At the r²SCAN level, an O atom (neighbours Zn at 1.93 Å (which has 4 O), In at 2.13 Å (5 O), In at 2.13 Å (5 O), Zn at 2.40 Å (6 O); 2.49 Å from the defect) at an O vacancy holding two H (charge +1; as two H on metals; the missing O was bonded to 1 Ga and 3 Zn; nearest metals Zn at 1.8 Å, Zn at 1.9 Å, Zn at 2.6 Å, Ga at 3.1 Å and In at 3.4 Å) in amorphous-phase InGaZnO4 (remark: a learned potential made the glass; the structure isn't a minimum in HSE06; this form is never the stable one in HSE06) shows an isotropic hyperfine interaction constant of the ¹⁷O nucleus of -21.3 MHz, a smallest-magnitude principal component of the oxygen-17 hyperfine interaction of -3.2 MHz, an intermediate-magnitude principal value of the ¹⁷O hyperfine tensor of -3.4 MHz and a principal ¹⁷O HFCC (largest in magnitude) of -57.3 MHz.